Calculated properties

Zn5Ga (P-6m2), -4.5% uniaxial strain along [1-100] / PET-MAD-S 1.6 (machine-learned potential) / strain energy: 6.805 meV atom⁻¹ / uniaxial tensile stress (negative in compression): -3.790 GPa